Simulation summary

compound	symmetry	case	theory	net μ<sub>spin</sub> per cell [μ_B]	largest atomic spin magnetic moment [μ_B]
Na2GeS3	P21/c	As substituting for S (5-fold site), 1 in 12	r2SCAN	1	0.391